Crystal  Space group  Case  Method  Remark  Surface formation energy [J m⁻²]
VWMoGe6  Fmm2  (100) surface, 4.6 Å film  MS0  doubtful: it includes the strain energy of another functional's geometry  1.78
ThOsSi3  I4mm  (100) surface, 10.5 Å film  HSE06 hybrid DFT  doubtful: it includes the strain energy of another functional's geometry  1.69
HfTaSi2C4  No. 156  (11-20) facet, 8.1 Å thick layer  DFT (PBEsol)  -  1.81
CaZrNi2Sb2  No. 160  (11-20) facet, 4.3 Å thick layer  DFT-LDA  doubtful: it includes the strain energy of another functional's geometry  1.41
TiRh5Ga4  No. 123  (101) facet, 11.5 Å thick layer  DFT (PBEsol)  -  2.30
Ag3Cu7  No. 123  (101) facet, 8.4 Å thick layer  PET-OMAD-S (machine-learned potential)  -  1.59
La2PdAl2  No. 12  (001) facet, 9.2 Å thick layer  r2SCAN meta-GGA  doubtful: the cells may differ in a second way, such as a distortion that only some of them made, so their differences needn't come from the stated change  1.01
BeCu2Br4  I-42m  (100) surface, 14.0 Å film  DFT (PBEsol)  -  0.14
pyrite palladium diselenide  -  (010) facet, 15.0 Å thick layer  HSE06 hybrid DFT  doubtful: it includes the strain energy of another functional's geometry  -0.03
Heusler DyPd2In  -  (110) facet, 4.7 Å thick layer  DFT (PBEsol)  -  0.86
NbW3Mo8  No. 65  (010) facet, 14.1 Å thick layer  BEEF-vdW  doubtful: it includes the strain energy of another functional's geometry  3.53
BaAgF6  No. 12  (010) facet, 3.8 Å thick layer  r²SCAN+D3(BJ)  -  0.32
ZrAu2Al2  No. 129  (100) facet, 6.1 Å thick layer  DFT-LDA  doubtful: it includes the strain energy of another functional's geometry  1.74
vanadium monoxide  No. 129  (100) facet, 9.8 Å thick layer  HSE06 hybrid DFT  doubtful: it includes the strain energy of another functional's geometry  -0.18
ordered Cd0.4Zn0.6S0.8Se0.2  No. 119  (100) facet, 7.9 Å thick layer  r2SCAN meta-GGA  doubtful: it includes the strain energy of another functional's geometry  0.46
Zr2TiRh3  No. 71  (001) facet, 21.9 Å thick layer  r²SCAN+SOC  doubtful: it includes the strain energy of another functional's geometry  1.61
Ir2PdSn4  R-3m  (10-11) surface, 10.8 Å film  vdW-DF  doubtful: it includes the strain energy of another functional's geometry  0.90
LaAu2ZnGa2  No. 164  (11-20) facet, 4.4 Å thick layer  r²SCAN+D3(BJ)-ATM  -  1.11
GaAl4As5  I-4m2  (100) surface, 4.0 Å film  HSE06 hybrid DFT  -  0.63
CaBiS2Br  No. 12  (010) facet, 6.0 Å thick layer  DFT (PBEsol)  -  0.67
AgCu8  No. 148  (10-11) facet, 15.1 Å thick layer  HSE06 hybrid DFT  doubtful: it includes the strain energy of another functional's geometry  1.51
Nb8Ni  No. 139  (100) facet, 4.8 Å thick layer  HSE06 hybrid DFT  doubtful: it includes the strain energy of another functional's geometry  2.64
Ba2Bi2S5  C2/m  (100) surface, 11.8 Å film  r²SCAN+SOC  doubtful: it includes the strain energy of another functional's geometry  0.25
FeSeS  No. 198  (001) facet, 13.8 Å thick layer  PET-OMat-S (machine-learned potential)  -  0.85